Computed values

Compound  Space group  System  Functional  Remark  Result
luzonite-type Ga3AlAs4  -  point defect Li(i), an ordered alloy  r2SCAN with HSE06 band edges + a hydrogenic model with r2SCAN's band mass  a lower state may be missing  trap level E_t − E_v (0/+) 1.66 eV; trap depth E_c − E_t (0/+) 0.01 eV
corundum (alumina)  -  Vac(O)–Vac(O) pair, net spin 1 μB at charge -1 and 0 μB at charge -2  HISS  this method missed its lab check  trap level E_t − E_v (2−/−) 8.26 eV; trap depth E_c − E_t (2−/−) 1.18 eV
HZO  Cmmm, No. 65  point defect Ce(Hf)  DD-RSH-CAM  less sure for a partly filled d or f shell; a charge may not be stable; the carriers may be the host's own; not checked against measurements  trap level E_t − E_v (2−/−) 6.25 eV; trap depth E_c − E_t (2−/−) 0.27 eV
wurtzite AlN  P63mc  Ga on Al's site next to a vacancy of Al, net spin 3 μB at charge 0 and 2 μB at charge -1  DD-r2SCAN  -  trap level E_t − E_v (−/0) 2.50 eV; trap depth E_c − E_t (−/0) 4.15 eV
HfO2  P42/nmc  vanadium (V, which isn't a vacancy) on Hf's site  r2SCAN with HSE06 band edges  not converged with the cell's size; less sure for a partly filled d or f shell; the host's gap may be too narrow; this method missed its lab check  trap level E_t − E_v (3−/2−) 5.53 eV; trap depth E_c − E_t (3−/2−) 0.83 eV
3C-gallium phosphide  -  point defect Hf(Ga), in its lowest form at each charge  DD-r2SCAN  not checked against measurements  trap level E_t − E_v (−/0) 2.09 eV; dε(0/-1)/dP, referenced to the VBM -5 meV/GPa; rate of change with pressure of E_C − E_T for the (0/-1) level -13 meV/GPa
monoclinic zirconia  P2_1/c, No. 14  point defect Sn(Zr), net spin 0 μB at charge 0 and 1 μB at charge -1  HISS  one charge is never the lowest (negative U); this method missed its lab check  trap level E_t − E_v (−/0) 5.42 eV; trap depth E_c − E_t (−/0) 0.72 eV
cubic diamond (carbon)  -  Vac(C)–Vac(C) pair, net spin 1 μB at charge -1 and 0 μB at charge -2  DD-r2SCAN  the spin is unsure; may be a broken-symmetry spin state  trap level E_t − E_v (2−/−) 3.21 eV; trap depth E_c − E_t (2−/−) 2.37 eV